DFT results

r²SCAN gives Zr4C3N in Pm-3m an electrons per atom (filled shells, Zr 4d) of 2.6, a band centre from the Fermi level (filled shells, Zr 4d) of -3.74 eV, an electrons per atom (filled shells, C 2p) of 3.3, a band centre from the Fermi level (filled shells, C 2p) of -3.10 eV, an electrons per atom (filled shells, N 2p) of 4.2 and a band centre from the Fermi level (filled shells, N 2p) of -4.52 eV.
r²SCAN gives Hf2VFe5B2 in P4/mbm a site moments (V) of -0.14 μB.
r²SCAN gives La3AgGa3 in C2/m a field gradient Vzz (Ag) of 9.68 ×10²¹ V/m² and a field gradient's asymmetry (Ag) of 0.32.
r²SCAN predicts that Mg2Pt2Al3 in C2/m has a mean Bader charge (Mg) of 1.60 e, a mean Bader charge (Pt) of -3.85 e and a mean Bader charge (Al) of 1.50 e.